{"compound": "La2Bi2O4TeSe", "space_group": "Pm", "method": "GGA-PBEsol", "E_f [eV atom⁻¹]": -2.02}
{"compound": "Ta3Au2", "space_group": "I4/mmm", "method": "LDA", "remark": "doubtful: it includes the strain energy of another functional's geometry", "E_f [eV atom⁻¹]": -0.17}
{"compound": "GeSiC", "space_group": "Cm", "method": "BEEF-vdW", "remark": "doubtful: it includes the strain energy of another functional's geometry", "E_f [eV atom⁻¹]": 0.39}
{"compound": "Ta4TiRu7", "space_group": "P3m1", "method": "r²SCAN", "E_f [eV atom⁻¹]": -0.17}
{"compound": "ScInS3", "space_group": "P21/m", "method": "LDA", "remark": "doubtful: it includes the strain energy of another functional's geometry", "E_f [eV atom⁻¹]": -1.37}
{"compound": "ZrPt2Se5Te", "space_group": "Cm", "system": "sheet, 1 layer", "method": "r2SCAN+rVV10", "remark": "doubtful: it includes the strain energy of another functional's geometry", "E_f [eV atom⁻¹]": -0.63}
{"compound": "Y6Ga2SeS11", "space_group": "Cm", "method": "r²SCAN", "E_f [eV atom⁻¹]": -2.02}
{"compound": "PH4I", "space_group": "P4/nmm", "method": "LDA", "remark": "doubtful: it includes the strain energy of another functional's geometry", "E_f [eV atom⁻¹]": -0.27, "expt.": "formation enthalpy = -70 kJ/mol, or -0.121 eV/atom (298 K, relative to white phosphorus)"}
{"compound": "Sb4AsPTeS3", "space_group": "Cm", "method": "PET-OMAD-S (machine-learned potential)", "remark": "doubtful: it includes the strain energy of another functional's geometry", "E_f [eV atom⁻¹]": -0.12}
{"compound": "Sr3Ca3As4P2", "space_group": "P-62m", "method": "HSE", "E_f [eV atom⁻¹]": -1.19}
{"compound": "Sc2Zr2Se3S3", "space_group": "Pm", "method": "GGA-PBEsol", "E_f [eV atom⁻¹]": -1.65}
{"compound": "BeCd3Te2Se2", "space_group": "Cmm2", "method": "LDA", "E_f [eV atom⁻¹]": -0.44}
{"compound": "LaPdGe2", "space_group": "Cmcm", "method": "PET-MAD-S 1.6 (machine-learned potential)", "E_f [eV atom⁻¹]": -0.87}
{"compound": "ScInTe3", "space_group": "Cmc21", "system": "sheet, 1 layer", "method": "MACE-MPA-0 (machine-learned potential)", "remark": "doubtful: it includes the strain energy of another functional's geometry", "E_f [eV atom⁻¹]": -0.77}
{"compound": "Sr2RuRhSi2", "space_group": "P-4m2", "method": "GGA-PBEsol", "E_f [eV atom⁻¹]": -0.71}
{"compound": "InGa3Se4", "space_group": "Pm-3m", "method": "rSCAN", "remark": "doubtful: it includes the strain energy of another functional's geometry", "E_f [eV atom⁻¹]": -0.43}
{"compound": "Ir4Sb3AsS4", "space_group": "R3", "method": "HSE", "E_f [eV atom⁻¹]": -0.69}
{"compound": "Cd3ZnSTe3", "space_group": "R3m", "method": "r²SCAN", "E_f [eV atom⁻¹]": -0.59}
{"compound": "V2MoMn", "space_group": "Fm-3m", "method": "optB86b-vdW", "remark": "doubtful: it includes the strain energy of another functional's geometry", "E_f [eV atom⁻¹]": -0.18}
{"compound": "Ti3AgTe6", "space_group": "R-3", "method": "N12", "remark": "doubtful: it includes the strain energy of another functional's geometry", "E_f [eV atom⁻¹]": -0.58}
{"compound": "Sn2Te3", "space_group": "R-3m", "system": "sheet, 1 layer", "method": "rVV10", "E_f [eV atom⁻¹]": -0.11}
{"compound": "Sn2SSe3", "space_group": "Cm", "method": "r2SCAN+rVV10", "remark": "doubtful: it includes the strain energy of another functional's geometry", "E_f [eV atom⁻¹]": -0.48}
{"compound": "YHfSb", "space_group": "P4/nmm", "method": "r²SCAN", "E_f [eV atom⁻¹]": -0.86}
{"compound": "PoBiBr", "space_group": "P3m1", "method": "r2SCAN+D3(BJ)", "E_f [eV atom⁻¹]": -0.60}
{"compound": "Ti3VAl2C2", "space_group": "P-3m1", "method": "r²SCAN", "E_f [eV atom⁻¹]": -0.77}
{"compound": "Pt2AgCu4", "space_group": "R3m", "method": "HSE", "remark": "doubtful: it includes the strain energy of another functional's geometry", "E_f [eV atom⁻¹]": -0.09}
{"compound": "MgAu2F8", "space_group": "C2/m", "system": "ultrathin sheet, layer number N = 1", "method": "r2SCAN+rVV10", "E_f [eV atom⁻¹]": -1.85}
{"compound": "Mg2AgGaS4", "space_group": "I-42m", "method": "HSE", "E_f [eV atom⁻¹]": -1.10}
{"compound": "Sc7BiO4S8", "space_group": "I4mm", "method": "r2SCAN+D3(BJ)", "E_f [eV atom⁻¹]": -2.45}
{"compound": "Hf3Cu4Si2", "space_group": "P-62m", "method": "MACE-MPA-0 (machine-learned potential)", "E_f [eV atom⁻¹]": -0.49}
{"compound": "La2Zn3Ga2", "space_group": "C2/m", "method": "BEEF-vdW", "remark": "doubtful: it includes the strain energy of another functional's geometry", "E_f [eV atom⁻¹]": -0.46}
{"compound": "Sc6Al2N", "space_group": "Fm-3m", "method": "GGA-PBEsol", "E_f [eV atom⁻¹]": -0.74}